First-principles data

the coincidence interface of Ir(111) with N-terminated WC-type TaN(0001), matched at 16:13 surface cells, rotated by 13.9°, TaN strained by 2.7% and 2.7%; DFT-r2SCAN (remark: an idealized interface); lowest formation energy of an interfacial Ir vacancy (against bulk Ir): 0.72 eV; lowest formation energy of an interfacial Ir interstitial (against bulk Ir): 0.19 eV